amorphous oxide with a metal composition of In:Ga:Zn = 10:1:1, O atom (bonded to 2 In and 1 Ga at 1.85 to 2.11 Å), no defects, quench #7; HSE06 on r2SCAN geometries (remark: such values missed their lab check; a learned potential made the glass); quadrupole coupling C_Q of ¹⁷O: 5.05 MHz
non-crystalline In-Zn oxide of metal composition In:Zn = 2:1, O atom (bonded to 2 In and 2 Zn at 1.99 to 2.26 Å), no defects, quench #3; HSE06 on r2SCAN geometries (remark: such values missed their lab check; a learned potential made the glass); quadrupole coupling C_Q of ¹⁷O: 1.52 MHz
amorphous In-Ga-Zn oxide (In:Ga:Zn = 1:4:1), O atom (bonded to 3 Ga; 1.65 Å from the defect) at an O vacancy (charge +2; the missing O was bonded to 2 Ga and 1 Zn; nearest metals Ga at 1.6 Å, Ga at 2.4 Å, Zn at 2.7 Å, Ga at 3.0 Å and Ga at 3.5 Å); DFT-r2SCAN (remark: such values missed their lab check; a learned potential made the glass; includes a lasting rearrangement of the glass); quadrupole coupling C_Q of ¹⁷O: 6.37 MHz; field-gradient asymmetry η: 0.49
non-crystalline In-Zn oxide of metal composition In:Zn = 5:1, O atom (bonded to 4 In; 3.40 Å from the defect) at two interstitial H from a split H2 (charge 0; as one H on metal and a hydroxyl; the metals nearest to either H are In at 1.8 Å, Zn at 2.3 Å, In at 2.6 Å, In at 2.8 Å and In at 3.2 Å); HSE06 on r2SCAN geometries (remark: such values missed their lab check; a learned potential made the glass); quadrupole coupling C_Q of ¹⁷O: 2.60 MHz